Simulation summary

(001)-oriented monoclinic Ca4Ru2O9 surface [P2_1/c], O-terminated, with O and O beneath | r2SCAN | surface energy σ 1.6 J/m²
monoclinic AuAsO4 [C2/c], silicon on the arsenic site (SiAs) | r²SCAN with HSE06 band edges | N_unpaired (q = 0) 1 | N_unpaired (q = -1) 0.00
trigonal ordered ZnSe0.5S0.5 [P3m1], sulfur-on-zinc antisite (SZn), on the 1b lattice site, (x, y, z) = (1/3, 2/3, 0.48) | r²SCAN with HSE06 band edges (remark: further charges may be stable) | N_unpaired (q = 0) 0.00 | N_unpaired (q = -1) 1 | N_unpaired (q = -2) 0.00
vacancy-ordered double perovskite K2PdCl6 [Fm-3m], neutral K vacancy, K-rich | r2SCAN | unrelaxed E_form 5.97 eV
monoclinic Al4(P2S6)3 [C2], P–S antisite pair, charge: 0 | r²SCAN+rVV10 | formation energy of a close antisite pair 2.87 eV
(100)-oriented tetragonal UAsP surface [P4/nmm], UAsP-terminated, with UAsP beneath | r2SCAN | work function φ 4.0 eV
(103)-oriented tetragonal YRh2Si2 surface [I4/mmm], Rh-terminated, with Si beneath | r2SCAN | tensile surface stress τ averaged over in-plane directions 0.2 N/m
La1.75Gd0.25O3 [P-3m1], random solid solution | HSE06 | computed band-gap energy 5.3 eV